* BeSrSiO4 (P63, No. 173): r2SCAN electronic permittivity by r2SCAN 2.80
* spinel In2HgS4: r2SCAN electronic permittivity by r2SCAN 7.63
* Rb2K2BeAs2 (R-3m): r2SCAN electronic permittivity by r2SCAN 4.23
* defect chalcopyrite In2ZnTe4: r2SCAN electronic permittivity by r2SCAN 8.45
* TlF (Pbcm): r2SCAN electronic permittivity by r2SCAN 3.45
* KPSe2S (Immm, No. 71): r2SCAN electronic permittivity by r2SCAN 4.77
* LuNaSe2 (R-3m, No. 166): r2SCAN electronic permittivity by r2SCAN 5.43
* CaLi2GeO4 (I-42m, No. 121): r2SCAN electronic permittivity by r2SCAN 3.12
* Au2Na3O4F (C2/m, No. 12): r2SCAN electronic permittivity by r2SCAN 3.89
* Zn2P2S6 (C2/m): r2SCAN electronic permittivity by r2SCAN 6.05
* CaCs2Te2 (Ibam, No. 72): r2SCAN electronic permittivity by r2SCAN 3.62
* Ag2PtCl6 (R-3): r2SCAN electronic permittivity by r2SCAN 4.80
* Ba2Tl2O5 (Pnma, No. 62): r2SCAN electronic permittivity by r2SCAN 5.48
* 3R-MoSe2: r2SCAN electronic permittivity by r2SCAN 12.85; vs measured: MoSe2 (2H, P63/mmc): electronic permittivity = 17.1 (in the basal plane, infrared reflectivity)
* Rb3AsSe4 (Pnma, No. 62): r2SCAN electronic permittivity by r2SCAN 4.25
* double perovskite GaAgCs2Br6: r2SCAN electronic permittivity by r2SCAN 4.56
* ordered Mg0.5Hg0.5O (R-3m, No. 166): r2SCAN electronic permittivity by r2SCAN 4.84
* CdKCsO2 (C2/c, No. 15): r2SCAN electronic permittivity by r2SCAN 3.52
* SnTl6I10 (R3, No. 146): r2SCAN electronic permittivity by r2SCAN 6.56
* SiF4 (I-43m, No. 217): r2SCAN electronic permittivity by r2SCAN 1.67
* IrOF (Pmn21): r2SCAN electronic permittivity by r2SCAN 9.66
* K3AsS4 (I-43m, No. 217): r2SCAN electronic permittivity by r2SCAN 3.58
* AlZnPSe (Pmn21, No. 31): r2SCAN electronic permittivity by r2SCAN 6.74
* LiBO2 (P21, No. 4): r2SCAN electronic permittivity by r2SCAN 2.48